tetragonal Fe2Co3Pt3 (P-4m2)
functional: DFT (PBE)
formation energy from the elements: -0.1 eV per atom

trigonal Al2NP (P3m1)
functional: PET-MAD-S 1.6 (machine-learned potential)
formation energy from the elements: -0.8 eV per atom

Zr2CN (P-6m2)
functional: DFT-LDA
remark: doubtful: it includes the strain energy of another functional's geometry
formation energy from the elements: -1.4 eV per atom

tetragonal Ti2Pt2SiGe (P-4m2), 2 + 2 superlattice
functional: PET-OMAD-S+D3(BJ) (machine-learned potential)
formation energy from the elements: -0.9 eV per atom

hexagonal Cu3Ga (P63/mmc)
functional: r2SCAN meta-GGA
remark: doubtful: it includes the strain energy of another functional's geometry
formation energy from the elements: -0.1 eV per atom

CdSeO4 (Cmcm)
functional: rSCAN
remark: doubtful: it includes the strain energy of another functional's geometry
formation energy from the elements: -1.0 eV per atom
measured: CdSeO4 (phase not stated): formation enthalpy -633 kJ/mol (single crystal, 298 K)

TiMo2RuC2 (Imm2)
functional: PET-OMAD-S (machine-learned potential)
formation energy from the elements: -0.2 eV per atom

trigonal ZnCdSeTe (P3m1), 4 + 4 superlattice
functional: PBE+D3(BJ)
remark: doubtful: it includes the strain energy of another functional's geometry
formation energy from the elements: -0.5 eV per atom